Simulation summary

[PBEsol] single Co adatom on one layer of pseudomorphic Ru on Mo(110) (remark: the same calculation in r2SCAN+rVV10 missed its lab check on metal adatoms; the adatom is partly embedded, or the surface buckles under it; probably depends on the cell's size; the added element's arrangement is assumed): adsorption energy relative to the free atom (negative = bound) = -4.924 eV
[HSE06] wurtzite gallium nitride, nearest-neighbor Cd_Ga–Fe_Ga pair, charge 0, spin 2, about C1 symmetry, nucleus: Ga with 4 N at 1.93 to 1.96 Å, 3.23 Å from the atom with the most spin: CQ(⁶⁹Ga) = 15.2 MHz, asymmetry parameter η = 0.20, spin-up minus spin-down electron count in the atom's Voronoi cell = 0.015 electrons, PAW-sphere s spin population of the atom = 0.005 electrons, local p-channel spin population (PAW-sphere projection) = 0.013 electrons, Nd↑ − Nd↓ in the atom's PAW sphere = -0.001 electrons